{"compound": "BeZnTe2", "space_group": "P3m1", "method": "r2SCAN+rVV10", "distance to the convex hull [meV atom⁻¹]": 34, "atomisation energy per atom [eV per atom]": 3.11, "D_calc [g/cm³]": 5.42, "ΔEf with SOC [eV per atom]": -0.453}
{"compound": "C10H8N6O4Tl2", "space_group": "P21/c", "method": "r2SCAN+rVV10", "distance to the convex hull [meV atom⁻¹]": 363, "atomisation energy per atom [eV per atom]": 4.80, "D_calc [g/cm³]": 3.42, "ΔEf with SOC [eV per atom]": -0.103}